Task: estimate the r²SCAN result for In2Pb in Fm-3m.
Answer: average v_F 7.624 10⁵ m/s

Q: What does OFR2 give for L12 Ni3Sn in Pm-3m (+0.5% (001) biaxial strain)?
A: The average v_F is 1.471 10⁵ m/s, the energy relative to the unstrained structure is 0.410 meV/atom and the half-trace of the in-plane stress tensor (compression negative) is 1.337 GPa.

Q: What does AM05 give for CaIn2Sb in P4/mmm (remark: doubtful)?
A: The average v_F is 7.631 10⁵ m/s.

Task: estimate the LDA result for L12 TiPt3 in Pm-3m (uniaxially strained by -0.5% along [001]).
Answer: average v_F 2.346 10⁵ m/s